InGaZnO4 in the amorphous state, O atom (bonded to 2 Ga and 1 Zn at 1.84 to 1.95 Å), defect-free, quenched sample 6 by DFT-r2SCAN (remark: such values missed their lab check; a learned potential made the glass) -> oxygen-17 quadrupolar coupling C_Q 3.73 MHz, electric field gradient asymmetry parameter 0.66
alpha-quartz SiO2, Zn substitutional on Si (ZnSi), charge -2 by DFT-r2SCAN (remark: such values missed their lab check) -> O 1s ΔBE (initial state, defective minus perfect crystal, 4-atom average at 1.9 Å from the defect center) -3.75 eV, oxygen 1s initial-state chemical shift in binding energy, referenced to the perfect lattice and averaged over the 4 atoms in the lower-valued of 2 distinct sets lying 3.5 Å from the centre of the defect -1.75 eV, O 1s BE shift vs. defect-free bulk in the initial-state approximation (single atom 3.5 Å from the defect centre, higher-valued of 2 environments at this distance) -1.49 eV, ΔEB(O 1s) w.r.t. perfect bulk (initial-state approx., 1 atom, 3.6 Å from defect center) -1.46 eV, ΔEB(O 1s) w.r.t. perfect bulk (initial-state approx., 1 atom, 4.0 Å from defect center) -1.35 eV